Q: What does r2SCAN+rVV10 give for the band of the rock of CH3 bonded to O (6 modes per cell) at the reacting site after the step O-H* + Si(nPr)(OMe)3 → O-Si(OMe)3* + C3H8 on α-cristobalite SiO₂(101) slab bearing 4.9 single silanols (≡Si-OH) per square nanometer of surface (computational cell 1.6 nm² in area) (remark: such values missed their lab check in r2SCAN+rVV10; the product may have lower forms)?
A: The harmonic wavenumber (intensity-weighted mean) is 1204 cm-1 and the harmonic wavenumber with D in place of H is 929 cm-1.

Task: estimate the r2SCAN+rVV10 result for the band of the bend of OH bonded to Ga and Si (the lower in wavenumber of 2 such; one mode per cell) at the reacting site after the step O-SiH2(NHtBu)* + H2O → O-SiH2(OH)* + tBuNH2 (earlier: SiH2(NHtBu)2 binds at O-H and loses NHtBu as tBuNH2) on amorphous InGaZnO₄ with a surface OH density of 6.9 nm⁻² (computational cell 1.2 nm² in area) (remark: such values missed their lab check in r2SCAN+rVV10; one small patch, and a learned potential made the glass; the product may have lower forms; less sure, as it couples to atoms that were held).
Answer: harmonic wavenumber 421 cm-1 and harmonic wavenumber with D in place of H 303 cm-1

Task: estimate the r2SCAN+rVV10 result for the band of the antisymmetric deformation of CH3 bonded to C (mixed with the bend of CH bonded to two C and Ru; 3 modes per cell) at the reacting site after the step N-H* + Ru(EtCp)(dmpd) → N-Ru(EtCp)* + Hdmpd (dmpd = 2,4-dimethylpentadienyl) on β-Si₃N₄(0001) with NH₂ and NH coverages of 6.0 and 6.0 nm⁻² (computational cell 1.5 nm² in area) (remark: such values missed their lab check in r2SCAN+rVV10; the product may have lower forms).
Answer: harmonic wavenumber (intensity-weighted mean) 1485 cm-1 and harmonic wavenumber with D in place of H 1205 cm-1

Q: What does PBEsol give for the band of the C-H stretch of CH3 bonded to C (the lower in wavenumber of 2 such; one mode per cell) at the reacting site before the step Et* + H* → C2H6 (earlier: C2H6 dissociates at a bond to H) on clean Mo(110) (computational cell 1.1 nm² in area) (remark: such values missed their lab check in r2SCAN+rVV10)?
A: The harmonic wavenumber is 2148 cm-1.

Task: estimate the HSE06 at r2SCAN's lattice result for B_{Si}-C_{Si} in 4H-carborundum (4H polytype, charge 0, C1 symmetry, local vibrational mode: the 3rd highest of 5 found about its light atoms, mostly of atoms other than the defect's C and B, in a phonon gap) (remark: its lab check passed, but had no case like this; further local modes may be missing).
Answer: harmonic wavenumber 703 cm-1

Task: estimate the r2SCAN result for Si_{In}-Ti_{In} in cubic indium sesquioxide (charge +2, C1 symmetry, local vibrational mode: the 3rd highest of 5 found about its light atoms) (remark: its lab check passed, but had no case like this).
Answer: harmonic wavenumber 744 cm-1, harmonic wavenumber (³⁰Si in place of ²⁸Si at the defect's Si) 733 cm-1 and harmonic wavenumber (¹⁸O in place of ¹⁶O at an O 1.69 Å from the defect's Si) 735 cm-1

Task: estimate the PBEsol at r2SCAN's lattice result for V_{Zn}-Hᵢ in zinc blende ZnS (charge -1, C3v symmetry, local vibrational mode: the 3rd highest of 3, mostly of atoms other than the defect's H, 2-fold degenerate, in a phonon gap) (remark: its lab check passed, but had no case like this).
Answer: harmonic wavenumber (64-site cell, one k-point) 249 cm-1

Task: estimate the r2SCAN+rVV10 result for the band of the O-H stretch of OH bonded to Al (one mode per cell) on AlN(0001), with OH on three in four of the top Al atoms and H2O on the rest (1.0 nm² cell) (remark: the slab has an unscreened polarization field; noisy force constants).
Answer: harmonic wavenumber 3796 cm-1, anharmonic wavenumber (Morse estimate) 3609 cm-1 and harmonic wavenumber with D in place of H 2764 cm-1

Task: estimate the r2SCAN result for Mg_{Ga}-Si_{Ga} in α-gallium(III) nitride (charge 0, C1 symmetry, local vibrational mode: the highest of 9, mainly a stretch of N-Si).
Answer: harmonic wavenumber 836 cm-1, harmonic wavenumber (³⁰Si in place of ²⁸Si at the defect's Si) 829 cm-1 and harmonic wavenumber (¹⁵N in place of ¹⁴N at an N 1.74 Å from the defect's Si) 817 cm-1

Task: estimate the HSE06 at r2SCAN's lattice result for As_{Ga}-Hᵢ in zinc blende gallium(III) arsenide [F4̄3m, #216] (charge -1, C3v symmetry, local vibrational mode: the 2nd highest of 2, a bend or wag of H across its bond to As, 2-fold degenerate).
Answer: harmonic wavenumber (64-site cell, one k-point) 772 cm-1

Task: estimate the r2SCAN+rVV10 result for the band of the antisymmetric Mo-F stretch of F bonded to Mo (one mode per cell) at the reacting site after the step MoF6 → MoF5* + F* on bare monoclinic HfO₂ (1̄11) slab (computational cell 1.3 nm² in area) (remark: such values missed their lab check in r2SCAN+rVV10; other bonds also changed, which the equation doesn't show; the product may have lower forms).
Answer: harmonic wavenumber 633 cm-1

Q: What does rev-vdW-DF2 give for the band of the skeletal bend at CH bonded to two C and two Ru (mixed with the skeletal bend at CH bonded to two C and Ru; Ru-C stretch of CH bonded to two C and Ru; one mode per cell) at the reacting site before the step C5H5* → C5H4* + H* (earlier: Cp is adsorbed alone) on clean Ru(0001) (computational cell 1.0 nm² in area) (remark: such values missed their lab check in r2SCAN+rVV10)?
A: The harmonic wavenumber is 586 cm-1.

Q: What does r2SCAN give for O_{As}-V_{Al} in zinc blende aluminium arsenide [F4̄3m, #216] (charge 0, C3v symmetry, local vibrational mode: the 4th highest of 5, in a phonon gap) (remark: its lab check passed, but had no case like this; the ground state's spin is unsure)?
A: The harmonic wavenumber is 271 cm-1 and the harmonic wavenumber (¹⁸O in place of ¹⁶O at the defect's O) is 262 cm-1.

Q: What does RPBE at r2SCAN's lattice give for Al_{Y}-Hf_{Y} in C-type yttrium(III) oxide (charge +1, C1 symmetry, local vibrational mode: the 2nd highest of 2 found about its light atoms, mostly of atoms other than the defect's Al) (remark: its lab check passed, but had no case like this; the structure may be metastable in r2SCAN)?
A: The harmonic wavenumber is 637 cm-1.

Q: What does r2SCAN+rVV10 give for the band of the symmetric N-C stretch of CH3 bonded to N (one mode per cell) at the reacting site after the step SiMe3(NMe2) → SiMe3* + NMe2* on W(110) with 0.5 ML O in threefold hollows, (2×1) (computational cell 1.1 nm² in area) (remark: such values missed their lab check in r2SCAN+rVV10; the product may have lower forms)?
A: The harmonic wavenumber is 918 cm-1.

Q: What does r2SCAN+rVV10 give for the band of the Mo-Cl stretch of Cl bonded to Mo (mixed with the motion of the slab's own bonds; one mode per cell) at the reacting site after the step O-H* + MoO2Cl2 → O-MoO2Cl* + HCl on TiN(111) with a full layer of O on the sites of the next N layer and H on one O in three (computational cell 0.9 nm² in area) (remark: such values missed their lab check in r2SCAN+rVV10; an idealized termination; the product may have lower forms)?
A: The harmonic wavenumber is 437 cm-1 and the harmonic wavenumber with D in place of H is 436 cm-1.